First-principles data

Crystal, Space group, Method, Result
Hf2CoSe6, "P-3m1, No. 164", optB86b-vdW, total magnetic moment per atom 0.00 μB per atom
W2TiCoS6, "Cmcm, No. 63", r²SCAN+rVV10, crystallographic density Dx 6.80 g cm⁻³; decomposition energy (negative if stable) 54 meV atom⁻¹; E_coh 5.49 eV per atom; N(EF) 0.16 per eV per atom
TiY4F16, "P2_1, No. 4", HSE06, theoretical electronic band gap 6.85 eV
Mn2Zn4Ba2As2Te5, "I-4m2, No. 119", HSE06, theoretical electronic band gap 1.40 eV
Au3YP2, "P-3m1, No. 164", r²SCAN+rVV10, ΔEf -0.46 eV per atom
TiBi2O5, "P4mm, No. 99", optB86b-vdW, ΔEf -1.93 eV per atom
OsFeO4, "P2_12_12, No. 18", r²SCAN+U, maximum IR mode intensity 2184 km/mol per formula unit; ΣI_IR/V (all modes) 166.65 km/mol per Å³; fraction of the total IR intensity in the strongest line 21 %; highest zone-centre vibrational wavenumber excluding the longitudinal-optical (LO) shift 738 1/cm
Ni4Ti2P3, "Pm, No. 6", r²SCAN+rVV10, decomposition energy (negative if stable) 1 meV atom⁻¹; E_coh 5.41 eV per atom; N(EF) 0.54 per eV per atom
NaTaWN4, P4/nmm, r2SCAN, total magnetic moment per atom 0.00 μB per atom
K2FrAs, "P6_3cm, No. 185", r2SCAN, shear modulus 5 GPa; elastic modulus 13 GPa
ZrO2, "Pca2_1, No. 29", r2SCAN, total magnetic moment per atom 0.00 μB per atom
LiMn2Pd3, C2/m, r2SCAN, total magnetic moment per atom 0.78 μB per atom
Cd7CoCr22S40, C2, r2SCAN, total magnetic moment per atom 0.93 μB per atom
Ta2Mg3N4, "C2/m, No. 12", r2SCAN, atomic volume 11.5 A^3/atom
Co3Fe, "P-6m2, No. 187", OFR2, total magnetic moment per atom 1.84 μB per atom
La2Ca3N4, "Cm, No. 8", r2SCAN, atomic volume 19.3 A^3/atom